DFT results

otherwise H-passivated Ge(001)-2×1 surface, reaction SiHCl3(g) → SiCl3* + H* (dissociative adsorption; SiCl3 goes to the Sn atom and H to the Ge atom) at the two atoms of one dimer (bare Ge and bare Sn), 2.56 nm² cell by r2SCAN+rVV10 => length of the new Si-Sn bond in the product 2.57 Å, length of the new H-Ge bond in the product 1.54 Å